Formula  Space group  Theory  Remark  Result
Sr2AuO2Cl  R-3m  r²SCAN+D3(BJ)  doubtful  hole effective mass mh* harmonically averaged over directions 6.102 m_e
FeRuRh10  C2/m  HSE  not the ground state  magnetization M 0.54 μB/atom